According to LAK on r2SCAN geometries, a Zn atom (bonded to 4 O; to 5 O without the defect; 2.24 Å from the defect) at an O vacancy holding one H (charge +1; as H on metal; the missing O was bonded to 2 In and 1 Zn; nearest metals In at 2.0 Å, In at 2.1 Å, Zn at 2.2 Å, Zn at 3.1 Å and Ga at 3.2 Å) in a-InGaZnO4 (low density, 5.24 g/cc) (remark: such values missed their lab check; a learned potential made the glass) has a ⁶⁷Zn C_Q of 25.9 MHz.